We ran HSE on the complex formed by an Al atom occupying a Si lattice site and interstitial H in α-quartz silicon dioxide (P3₂21, trigonal) (charge +1, spin 1/2, about C1 symmetry, nucleus: O with 2 Si at 1.60 to 1.63 Å, 2.54 Å from the atom with the most spin) (remark: HSE06, which gave the structure, may spread the hole too far) and found that its net p spin on the atom (in its PAW sphere) is 0.079 electrons.